{"compound": "PdTe2 on ZnO(0001)", "method": "r2SCAN meta-GGA", "interfacial energy γ [J/m^2]": 1.13}
{"compound": "R-3m As(0001) on Fm-3m ScN(100)", "method": "r2SCAN+rVV10 with HSE06 band edges", "remark": "this method failed a lab check: a barrier's change between two metals on one substrate", "barrier height ΦBn [eV]": 0.52, "barrier height ΦBp [eV]": 0.40}
{"compound": "NiGe deposited on Ga₂AsP(110)", "method": "r2SCAN with HSE06 band edges", "remark": "this method failed a lab check: a barrier's change between two contacts on one III–V crystal; this method failed a lab check: a barrier's change between two nitrides or other such compounds on Si or Ge", "barrier height ΦBn [eV]": 1.13, "barrier height ΦBp [eV]": 0.68}
{"compound": "Co(0001) on Bi2O3(−101) (bismite structure)", "method": "r2SCAN+rVV10", "interfacial separation [Å]": 2.15}
{"compound": "trigonal PtTe₂(0001)/orthorhombic MgB₇(001) stack", "method": "r2SCAN+rVV10", "remark": "this method failed a lab check: work of separation", "separation work [J/m^2]": 1.11}
{"compound": "RhGe on GaN(000-1)", "method": "r2SCAN meta-GGA", "interfacial energy γ [J/m^2]": 1.54}
{"compound": "P4/nmm Ba2OTe(001) on Fddd Sc2S3(001)", "method": "r2SCAN+rVV10", "separation work [J/m^2]": 0.73, "shortest interatomic distance across the interface [Å]": 3.05, "potential step due to the interface dipole [eV]": -1.06}
{"compound": "Mo₃Os deposited on Si(111)", "method": "r2SCAN meta-GGA", "interfacial energy γ [J/m^2]": 0.31}
{"compound": "ScPt deposited on ZnTe(001)", "method": "r2SCAN with HSE06 band edges", "remark": "this method failed its lab check", "barrier height ΦBn [eV]": 0.75, "barrier height ΦBp [eV]": 1.20}
{"compound": "Be on N-terminated diamond(001)", "method": "r2SCAN with HSE06 band edges", "remark": "this method failed its lab check", "barrier height ΦBn [eV]": 2.89, "barrier height ΦBp [eV]": 2.41}
{"compound": "V-terminated V₃Si(001)/Al₃Sc(111) interface", "method": "r2SCAN+rVV10", "ideal work of separation (W_sep) [J/m^2]": 3.22, "work of adhesion (lesser of the work of separation and twice the metal surface energy) [J/m^2]": 3.00, "equilibrium wetting angle θeq [deg]": 0, "interfacial separation [Å]": 1.63}
{"compound": "Cmcm CrB(010) on P-4m2 CdZnTe2(100) [zincblende (110)]", "method": "r2SCAN+rVV10", "shortest interatomic distance across the interface [Å]": 2.24, "potential step due to the interface dipole [eV]": -0.14}
{"compound": "Hf(0001) on Mo-ended Mo3Si(110) (A15 structure)", "method": "r2SCAN+rVV10", "remark": "this method failed its lab check", "ideal work of separation (W_sep) [J/m^2]": 4.53, "work of adhesion (lesser of the work of separation and twice the metal surface energy) [J/m^2]": 4.33, "equilibrium wetting angle θeq [deg]": 0}
{"compound": "junction between Ga₀.₁₈₇₅Al₀.₈₁₂₅P and Al₀.₈₇₅Ga₀.₁₂₅P₀.₈₇₅Sb₀.₁₂₅, pseudomorphic on Al₀.₁₈₇₅Ga₀.₈₁₂₅P(001)", "method": "HSE06 + SOC", "conduction band offset of Al0.875Ga0.125P0.875Sb0.125 with respect to Ga0.1875Al0.8125P [eV]": -0.095, "valence band offset of Ga0.1875Al0.8125P with respect to Al0.875Ga0.125P0.875Sb0.125 [eV]": -0.559, "theoretical Eg(Al₀.₈₁₂₅Ga₀.₁₈₇₅P) [eV]": 2.217, "theoretical Eg(Al₀.₈₇₅Ga₀.₁₂₅P₀.₈₇₅Sb₀.₁₂₅) [eV]": 1.563}
{"compound": "orthorhombic Nb₅B₆(010)/cubic Nb(110) stack", "method": "r2SCAN+rVV10", "separation work [J/m^2]": 4.35, "shortest interatomic distance across the interface [Å]": 2.67, "ΔΦ (Nb₅B₆ relative to Nb) [eV]": -0.55}
{"compound": "ZrMo₂ deposited on Si(110)", "method": "r2SCAN meta-GGA", "interfacial energy γ [J/m^2]": -0.15}